- amorphous InGaZnO$_4$ network, reaction Zn-O + HCl → Zn-Cl + H-O of one molecule with one Zn-O bond, one scissile bond of 1.92 Å picked for a low-energy TS, attacked Zn centre bearing 4 O, departing O bearing 2 Ga and 1 Zn at 122° and 123° to the scissile bond: PBE0-D3(BJ) on r2SCAN+rVV10 geometries (remark: a learned potential made the glass; the molecule falls apart with no barrier; the attacked bond doesn't fully break) calculated supercell band gap at Γ in the product state 3.38 eV
- amorphous HfSiO$_4$ network, reaction Si-O + CH3OH → Si-OCH3 + H-O of one molecule with one Si-O bond, one site selected for a low-lying product, d(Si–O) = 1.59 Å, ∠Si–O–Hf = 103°, attacked Si with 4 O neighbors, leaving O with 1 Si and 1 Hf: PBE0-D3(BJ) on r2SCAN+rVV10 geometries (remark: a learned potential made the glass; leaves out any barrier to the bond's final parting) calculated zone-centre energy gap of the cell at the reaction's saddle point 6.71 eV
- amorphous Hf$_2$Si$_2$O$_5$N$_2$ network, reaction Hf-N + HCl → Hf-Cl + H-N of one molecule with one Hf-N bond, at one 2.55 Å bond picked as typical, with the attacked Hf bonded to 3 N and 3 O, and the leaving N to 2 Si and 2 Hf at angles of 94°, 97° and 132° to the bond: PBE0-D3(BJ) on r2SCAN+rVV10 geometries (remark: a learned potential made the glass; the molecule falls apart with no barrier; the attacked bond doesn't fully break) calculated supercell band gap at Γ in the product state 4.75 eV
- amorphous SrTiO3, reaction Ti-O + HCl → Ti-Cl + H-O of one molecule with one Ti-O bond, at one 1.78 Å bond picked for a low product, with the attacked Ti bonded to 4 O, and the leaving O to 1 Ti and 3 Sr at angles of 91°, 107° and 148° to the bond: PBE0-D3(BJ) on r2SCAN+rVV10 geometries (remark: a learned potential made the glass; the molecule falls apart with no barrier; the attacked bond doesn't fully break) calculated supercell band gap at Γ in the product state 5.34 eV
- amorphous La$_2$Hf$_2$O$_7$ network, reaction Hf-O + H2O → Hf-OH + H-O of one molecule with one Hf-O bond, for one 2.03 Å Hf–O bond chosen for a low-energy transition state, attacked Hf bonded to 6 O, leaving O bonded to 1 Hf and 3 La at 87°, 95° and 96° to that bond: PBE0-D3(BJ) on r2SCAN+rVV10 geometries (remark: a learned potential made the glass; the molecule falls apart with no barrier; the attacked bond doesn't fully break) calculated supercell band gap at Γ in the product state 6.05 eV
- amorphous GeO$_2$ network, reaction Ge-O + HBr → Ge-Br + H-O of one molecule with one Ge-O bond, one representative site, d(Ge–O) = 1.74 Å, ∠Ge–O–Ge = 127°, attacked Ge bound to 4 O, leaving O to 2 Ge: PBE0-D3(BJ) on r2SCAN+rVV10 geometries (remark: a learned potential made the glass; the attacked bond doesn't fully break; a higher saddle may lie on the way) calculated zone-centre energy gap of the cell at the reaction's saddle point 4.35 eV
- amorphous SnO2, reaction Sn-O + CH3OH → Sn-OCH3 + H-O of one molecule with one Sn-O bond, at one 2.13 Å bond picked as typical, with the attacked Sn bonded to 6 O, and the leaving O to 3 Sn at angles of 99° and 105° to the bond: PBE0-D3(BJ) on r2SCAN+rVV10 geometries (remark: a learned potential made the glass) calculated E$_g$(Γ) before the molecule arrives 3.08 eV
- amorphous HfAl$_2$O$_5$ network, reaction Hf-O + H2 → Hf-H + H-O of one molecule with one Hf-O bond, one representative bond of length 2.11 Å between the attacked Hf (bound to 7 O) and the departing O (bound to 2 Al and 1 Hf, at 100° and 101° to the bond): PBE0-D3(BJ) on r2SCAN+rVV10 geometries (remark: a learned potential made the glass; the attacked bond doesn't fully break) calculated zone-centre energy gap of the cell at the reaction's saddle point 5.93 eV, calculated supercell band gap at Γ in the product state 5.76 eV
- amorphous In2O3, reaction In-O + HCl → In-Cl + H-O of one molecule with one In-O bond, at one 2.33 Å bond picked for a low transition state, with the attacked In bonded to 6 O, and the leaving O to 4 In at angles of 105°, 120° and 134° to the bond: PBE0-D3(BJ) on r2SCAN+rVV10 geometries (remark: a learned potential made the glass; the molecule falls apart with no barrier) calculated supercell band gap at Γ in the product state 2.90 eV
- amorphous La$_2$Si$_2$O$_7$ network, reaction La-O + HBr → La-Br + H-O of one molecule with one La-O bond, one scissile bond of 2.41 Å picked for a low-energy TS, attacked La centre bearing 7 O, departing O bearing 1 Si and 2 La at 97° and 121° to the scissile bond: PBE0-D3(BJ) on r2SCAN+rVV10 geometries (remark: a learned potential made the glass) calculated E$_g$(Γ) before the molecule arrives 6.68 eV
- amorphous LaAlO$_3$ network, reaction Al-O + HF → Al-F + H-O of one molecule with one Al-O bond, at a representative 1.79 Å Al–O bond, with the attacked Al coordinated by 4 O, and the leaving O by 2 Al and 1 La at 93° and 126° to that bond: PBE0-D3(BJ) on r2SCAN+rVV10 geometries (remark: a learned potential made the glass) calculated E$_g$(Γ) before the molecule arrives 6.00 eV
- amorphous TiO2, reaction Ti-O + HCl → Ti-Cl + H-O of one molecule with one Ti-O bond, at one 1.92 Å bond picked as typical, with the attacked Ti bonded to 6 O, and the leaving O to 3 Ti at angles of 102° and 160° to the bond: PBE0-D3(BJ) on r2SCAN+rVV10 geometries (remark: a learned potential made the glass; the molecule splits at another bond first; the attacked bond doesn't fully break) calculated supercell band gap at Γ in the product state 4.65 eV